Calculations on the (10-10) surface of Cu5In in P-62m (4.0 Å film) with DFT-r2SCAN yield a work function of 4.3 eV.

With DFT-HSE06, we obtain for Sn substituting for Ga in La4Ga2Al in R-3m (1 in 8) a substitution energy of -0.6 eV.